Computed values

Task: estimate the rVV10 result for 1T-niobium diselenide.
Answer: near-Fermi-level density of states (DOS, window half-width ≈ 0.4 eV) 0.568 states/eV per atom

Task: estimate the r2SCAN meta-GGA result for a neutral indium-site vacancy in trigonal Ga1 In2 Te3 (P-3m1, no. 164) (24-atom cell).
Answer: near-Fermi-level density of states (DOS, window half-width ≈ 0.4 eV) 0.381 states/eV per atom

Task: estimate the DFT (PBEsol) result for a neutral phosphorus antisite on the tellurium site (site 2 of 2) in rhombohedral La8 N1 P3 Te4 (R-3m, no. 166) (32-atom cell).
Answer: near-Fermi-level density of states (DOS, window half-width ≈ 0.4 eV) 0.387 states/eV per atom

Task: estimate the DFT (PBEsol) result for a neutral nitrogen antisite on the carbon site in hexagonal C1 N4 Nb3 Ti2 (P-6m2, no. 187) (40-atom cell).
Answer: near-Fermi-level density of states (DOS, window half-width ≈ 0.4 eV) 0.488 states/eV per atom